First-principles data

According to r2SCANh, MgSnO3 in R3c has a ΔHf of -2.31 eV per atom. According to r2SCAN0, Cs2HfF6 in P-3m1, #164 has a ΔHf of -3.80 eV per atom.